PBEsol run on Al2 Mn1 (P6/mmm) (remark: not the ground state) finished: calculated band gap = 0.00 eV
PBEsol run on Ga1 Pd1 Ru1 Zr1 (F-43m) (remark: without LO-TO splitting) finished: highest zone-center phonon frequency = 201 cm⁻¹
B3PW91 run on Al1 Cd1 P1 Se1 (R3m) finished: calculated band gap = 2.68 eV
HISS run on Ca1 Ge1 H1 In1 (P3m1) finished: volume = 20.4 Å³ per atom